Simulation summary

Calculations on ordered Mg₀.₁₂₅Hg₀.₈₇₅Te (space group R3m) with r2SCAN+rVV10 yield a ΔE_f of -0.27 eV atom⁻¹.